First-principles data

## tetragonal Ga2LuGe2 (I4/mmm)
BEEF-vdW results
density of states N(E) averaged over approximately E_F ± 0.2 eV: 0.401 states/eV per atom

## monoclinic WSr3O6 (C2/m)
vdW-DF results
effective mass of electrons: 1.03 m₀

## BaPtZnIn (R3m), +1.5% uniaxial strain along [0001]
r2SCAN meta-GGA results
remark: without LO-TO splitting
ω_max(Γ): 185 cm^-1

## tetragonal ZnAgCuGeS4 (I-4), +2.25% shear strain between [110] and [001]
DFT (PBEsol) results
minimum optical phonon frequency ω_min at the Γ point (imaginary modes negative): 57.50 cm^-1

## trigonal Al3B3As4Sb2 (P3m1), +1.5% biaxial strain in the (0001) plane, other dimensions held
DFT (PBEsol) results
remark: without LO-TO splitting
ω_max(Γ): 594 cm^-1

## tetragonal LaAl4 (I4/mmm), on the lattice of Mg4La
MS1 results
density of states N(E) averaged over approximately E_F ± 0.2 eV: 0.579 states/eV per atom

## monoclinic ordered Au2Sn0.5Si0.5Bi2 (Pm)
DFT (PBEsol) results
density of states N(E) averaged over approximately E_F ± 0.2 eV: 0.471 states/eV per atom

## tetragonal BiAuOTe (P4/nmm), on the lattice of AgBiOTe
r2SCAN meta-GGA results
calculated min. direct gap: 0.443 eV

## monoclinic ordered Mg0.25Cd0.25Hg0.25Zn0.25O (Cm)
DFT-LDA results
remark: doubtful: it includes the strain energy of another functional's geometry
formation energy from the elements: -1.6 eV/atom

## tetragonal CuLi5O2Te (P4/mmm)
DFT (PBEsol) results
remark: without LO-TO splitting
ω_max(Γ): 646 cm^-1

## K2CaMgAs2 (P-4m2)
BLYP results
cell volume per atom: 32 Å³ per atom

## trigonal Mo3W2Ta4 (P-3m1)
PET-MAD-S 1.6 (machine-learned potential) results
cell volume per atom: 17 Å³ per atom

## infinite-layer CuSrO2 (P4/mmm), +0.75% uniaxial strain along [100]
mBEEF results
cell volume per atom: 14 Å³ per atom

## Rh2Ni2Mg3In (Fmmm), +3% biaxial strain in the (100) plane
optB88-vdW results
cell volume per atom: 16 Å³ per atom

## monoclinic ordered BiSeI0.5Br0.5 (Pm), +1.6% uniaxial strain along [001]
DFT-LDA results
ΔE vs. the undeformed cell: 0.780 meV atom⁻¹
uniaxial tensile stress (negative in compression): 0.512 GPa

## monoclinic AlB2N3 (Cm), -3% uniaxial strain along [100]
rev-vdW-DF2 results
remark: without LO-TO splitting
ω_max(Γ): 1294 cm^-1

## rhombohedral HfIn2CdO6 (R3), on the lattice of CdIn2GeO6
r2SCAN meta-GGA results
static ε_r: 12

## tetragonal BiInScO2 (I4mm), -2.4% biaxial strain in the (001) plane
r2SCAN meta-GGA results
a-axis lattice constant: 3.642 angstrom
cell parameter along the c axis: 13.31 angstrom
volumetric mass density: 7.535 g/cm^3
average nearest-neighbor distance: 2.324 angstrom
shortest center-to-vertex distance in the Bi coordination polyhedron: 3.318 angstrom
longest Bi–neighbour distance in the first coordination sphere: 3.804 angstrom

## tetragonal CaS2 (I4/mcm)
DFT (PBEsol) results
Debye temperature derived from elastic moduli: 445.0 K

## K2NiF4-type Ca2SiO4 (I4/mmm), +2.4% uniaxial strain along [110], other dimensions held
r2SCAN meta-GGA results
minimum optical phonon frequency ω_min at the Γ point (imaginary modes negative): 179.2 cm^-1
one-third of the trace of the high-frequency dielectric tensor: 3.496
long-wavelength index of refraction (isotropic average): 1.870
lab value: unstrained Ca2SiO4 (larnite): refractive index 1.715 (at 589 nm, single tabulated value)

## rhombohedral IrLiSe2 (R-3m)
BEEF-vdW results
remark: doubtful
effective mass of electrons: 0.35 m₀

## trigonal Ga3BN3P (P3m1)
RPA@r2SCAN results
formation energy from the elements: -0.6 eV/atom

## triclinic Cd3As2O8 (P-1), on the lattice of Cu3As2O8
r2SCAN meta-GGA results
calculated E_gap: 2.3 eV

## orthorhombic MgAgBa2 (Amm2)
r2SCAN meta-GGA results
remark: without LO-TO splitting
ω_max(Γ): 177 cm^-1

## CaCdZnO3 (P21/m)
r2SCAN meta-GGA results
remark: doubtful
orientationally averaged effective hole mass (harmonic average): 1.364 m₀

## rhombohedral PdCaH2 (R-3m)
r2SCAN meta-GGA results
minimum optical phonon frequency ω_min at the Γ point (imaginary modes negative): 124.7 cm^-1

## cubic Ag3AsO4 (P-43n), +1% biaxial strain in the (001) plane
PET-OMAD-S (machine-learned potential) results
remark: without LO-TO splitting
ω_max(Γ): 728 cm^-1

## orthorhombic AlY2Si2 (Immm)
HISS results
density of states N(E) averaged over approximately E_F ± 0.2 eV: 0.340 states/eV per atom

## hexagonal BaKSb (P6_3/mmc)
DFT (PBEsol) results
compression modulus: 25 GPa

## triclinic AlScCu2S3Se (P1)
DFT (PBEsol) results
remark: doubtful
orientationally averaged effective hole mass (harmonic average): 1.001 m₀

## trigonal Hf3C2F (P-3m1)
RPA@r2SCAN results
formation energy from the elements: -1.3 eV/atom

## monoclinic CdRuSrBaO6 (Cm)
r2SCAN meta-GGA results
volumetric mass density: 6.388 g/cm^3
average nearest-neighbor distance: 2.083 angstrom
a-axis lattice constant: 10.01 angstrom
lattice constant b: 5.784 angstrom
cell parameter along the c axis: 5.870 angstrom
interaxial angle β in the conventional cell: 125.1 degrees